{"compound": "NaLi(NO3)2", "space_group": "Pc", "method": "DFT (r2SCAN)", "theoretical band gap [eV]": 3.58}
{"compound": "LuScS3", "space_group": "#161", "method": "hybrid DFT (HSE06)", "theoretical band gap [eV]": 2.95}